| Compound | Case | Functional | Remark | Change in the vacuum energy level from the adsorbate-free to the adsorbate-covered surface [eV] |
|---|---|---|---|---|
| amorphous SiO2 with 4.1 OH per nm² | reacted Mo(NMe2)4 (turned into C8H25MoN4 (with H from the slab, on O)), coverage 0.69 per nm² | r2SCAN on r2SCAN+rVV10 geometries | one small patch, and a learned potential made the glass; the surface is metastable, as it has a lower form; other products may be lower | -0.32 |